Calculated properties

According to DD-RSH-CAM, interstitial P in Ge4SeS3 (P-1) (an ordered alloy) has a minimum P–S interatomic distance in charge state +3 of 2.10 Å, a minimum P–S interatomic distance in charge state +1 of 2.08 Å, a minimum P–S interatomic distance in charge state 0 of 2.04 Å and a minimum P–S interatomic distance in charge state -1 of 2.04 Å.